At the TASK level, NaLiRaSnSe4 [I-4] (+1.2% uniaxial strain along [001]) shows a calculated minimum direct band gap of 2.962 eV. According to GGA-PBEsol, orthorhombic AlAsGaSb [Pmc2₁] (ε_biax = +1% in the (100) plane) (remark: doubtful: the gap is so narrow that the bands may be crossed or inverted) has a calculated minimum direct band gap of 0.082 eV. According to optB86b-vdW, rhombohedral AlO₆ScY₂ [R3̄] has a calculated minimum direct band gap of 4.415 eV. According to HISS, rhombohedral BiSe₂Tl [R3m] has a calculated minimum direct band gap of 0.944 eV. At the evGW0@PBEsol level, rhombohedral GaInO₄Zn [R3m] shows a calculated minimum direct band gap of 3.191 eV. Experimentally, GaInO4Zn (R-3m) has a band gap of 3.5 eV (single crystal). According to DFT-LDA, orthorhombic Br₂Cs₂H₄K₃Na [Amm2] has a calculated minimum direct band gap of 2.111 eV. At the HSE level, trigonal CdSe₃TeZn₃ [P3m1] shows a calculated minimum direct band gap of 0.722 eV and an orientationally averaged effective hole mass (harmonic average) of 0.323 m0. According to MS0, cubic BaLu₂S₄ [Fd3̄m] has a calculated minimum direct band gap of 3.174 eV. At the rSCAN level, cristobalite-type AsBO₄ (ε_biax = +2.4% in the (110) plane) shows a calculated minimum direct band gap of 5.602 eV. At the HSE level, rhombohedral CdMgSSe [R3m] (ε_biax = +0.75% in the (0001) plane) shows a calculated minimum direct band gap of 2.188 eV. At the HSE06+D3 level, hexagonal BI₃ [P6₃/m] (external pressure of 6 GPa) shows a calculated minimum direct band gap of 2.829 eV. According to PBE0, monoclinic HfO₈Si₂Sn [P2/m] has a calculated minimum direct band gap of 4.518 eV. According to PBE0, GaSb3Se3Te3 [Pm] (on the lattice of InSb3Se3Te3) has a calculated minimum direct band gap of 1.552 eV. According to HSE, rhombohedral BaO₃Zr [R3̄c] has a calculated minimum direct band gap of 4.849 eV. When BaO3Zr (cubic perovskite, Pm-3m) is measured, the smallest direct gap is 5.3 eV (Γ-Γ). According to optB88-vdW, orthorhombic MgPb₂SSe₂ [Imm2] (ε_[100] = +0.75%, uniaxial) has a calculated minimum direct band gap of 1.345 eV. At the GW (G₀W₀@PBEsol) level, monoclinic CsLiMgS₂ [C2/m] shows a calculated minimum direct band gap of 4.793 eV.